First-principles data

Calculations on the reaction Ru(dmbd)* → Ru* + dmbd* on Ru(0001) (dmbd: 2,3-dimethylbutadiene) with harmonic transition-state theory on optB88-vdW//rev-vdW-DF2 (remark: the same calculation in rev-vdW-DF2 missed its lab check on barriers; DFT didn't follow the whole path) yield a base-10 logarithm of the forward reaction rate constant in s⁻¹ at 200 °C of 3.3, a base-10 logarithm of the forward reaction rate constant in s⁻¹ at 300 °C of 4.7, a base-10 logarithm of the forward reaction rate constant in s⁻¹ at 400 °C of 5.7 and a log10 of the backward rate constant in site⁻¹ s⁻¹ at 300 °C and unit coverages of 6.0.